Simulation summary

Formula	System	Functional	Remark	I–Ti bond length [Å]	d(I–Hf_surf) [Å]	Height relative to the topmost heavy atom of the surface before adsorption [Å]
hydroxylated monoclinic HfO2(-111), with 2.3 terminal OH and 2.3 bridging OH per nm²	I atom (bonded to Ti, and to Hf of the surface; one of 3 alike) of intact adsorbed TiI4, coverage 0.76 per nm²	r2SCAN+rVV10	a bond of the surface opens	2.70	3.31	1.4